monoclinic hafnium dioxide (P2₁/c), beryllium dopant on a hafnium site (BeHf), charge 0, atom: Be with 3 O at 1.54 to 1.62 Å and 1 Hf at 2.78 Å, part of the defect
functional: r2SCAN ΔSCF
remark: such values missed their lab check, which had only other elements; metastable, as the same atoms form a lower defect
core-level Be 1s binding-energy shift (relative to Be on Hf's site at charge -2): 0.86 eV

indium monophosphide, selenium–beryllium complex (SeP–BeIn), charge 0, atom: Be with 3 P at 2.21 Å and 1 Se at 2.47 Å, part of the defect
functional: r2SCAN ΔSCF
remark: such values missed their lab check, which had only other elements; one k-point can split like atoms by about 0.3 eV
core-level Be 1s binding-energy shift (relative to Be on In's site at charge -1): 0.65 eV

wurtzite AlN (P63mc), Be on Al's site next to Ti on Al's site, charge 0, atom: Be with 4 N at 1.80 to 1.93 Å, part of the defect
functional: PBEsol ΔSCF on r2SCAN geometries
remark: such values missed their lab check, which had only other elements
core-level Be 1s binding-energy shift (relative to Be on Al's site at charge -1): 0.66 eV

β-gallia (C2/m), hafnium–beryllium complex (HfGa–BeGa), charge 0, on the Ga site with 6 O at 1.94 to 2.08 Å and the Ga site with 4 O at 1.84 to 1.87 Å, atom: Be with 4 O at 1.63 to 1.74 Å, part of the defect
functional: PBEsol ΔSCF on r2SCAN geometries
remark: such values missed their lab check, which had only other elements
core-level Be 1s binding-energy shift (relative to Be on Ga's site at charge -1): 0.47 eV